DFT results

Formula  System  Method  Distance between Ba and its nearest neighbor As in the +1 charge state [Å]  off-center distance of the Ba dopant, charge state +1 [Å]  Distance between Ba and its nearest neighbor As in the 0 charge state [Å]  off-center distance of the Ba dopant, charge state 0 [Å]  Distance between Ba and its nearest neighbor As in the -1 charge state [Å]  off-center distance of the Ba dopant, charge state -1 [Å]
zinc-blende boron arsenide  Ba_B center  r2SCAN meta-GGA  2.57  0.90  2.61  0.92  2.67  0.91